Computed values

- CuHgZnAlTe4 (I-4): r2SCAN+rVV10 G-modulus 22 GPa, elastic modulus 58 GPa
- (100) PbLa2Se4 surface (I-42d): r2SCAN (remark: may be polar) surface energy per unit area 0.62 J/m^2
- RuBe3 (I4/mmm), (110) surface: r2SCAN surface energy per unit area 2.51 J/m^2
- Sc2Sb3Te (P4mm): r2SCAN, intrinsic part, bands filled at 300 K σSH (r2SCAN) -19 ħ/e S/cm, unconventional spin Hall conductivity (r²SCAN, spin polarisation along the spin flow) 236 ħ/e S/cm